DFT results

With r2SCAN+rVV10, we obtain for the reaction [C4H4S]* + Ru(tmm)(CO)3 → [C4H4S]Ru(tmm)(CO)2* + CO (Ru(tmm)(CO)3 = tricarbonyl(trimethylenemethane)ruthenium) at a full inhibitor layer of thiophene (bound by thiophene → C4H4S*; 2.5 per nm²), less one molecule per cell, on clean Ru(0001) (cell footprint 1.57 nm²) a length of the reacting Ru–S bond in the transition-state structure of 3.64 Å and a length of the reacting Ru–C bond in the transition-state structure of 2.44 Å.
Calculations on the reaction [C4H9S]* + Ru(tmm)(CO)3 → [C4H9S]Ru(tmm)(CO)2* + CO (Ru(tmm)(CO)3 = tricarbonyl(trimethylenemethane)ruthenium) at a full inhibitor layer of diethyl sulfide (bound by Et2S → C4H9S* + ½ H2; 2.7 per nm²) on clean Cu(111) (cell footprint 1.48 nm²) with r2SCAN+rVV10 (remark: an unconfirmed saddle) yield a length of the reacting Ru–S bond in the transition-state structure of 3.08 Å and a length of the reacting Ru–C bond in the transition-state structure of 2.61 Å.